formula & symmetry & case & functional & ionization energy [eV] \\
\hline
hexagonal ordered Na$_{0.5}$Li$_{0.5}$O (11$\bar{2}$0) & No. 194 & 6.6 Å slab & r²SCAN+D4 & 3.86 \\